DFT results

[DFT-LDA] hexagonal CaMg6Cu6 (P6/mmm, No. 191), neutral vacant Mg site (15-fold site), 39-site supercell, all Δμ = 0 relative to the elemental phases (remark: doubtful: it includes the strain energy of another functional's geometry): E_f = 1.69 eV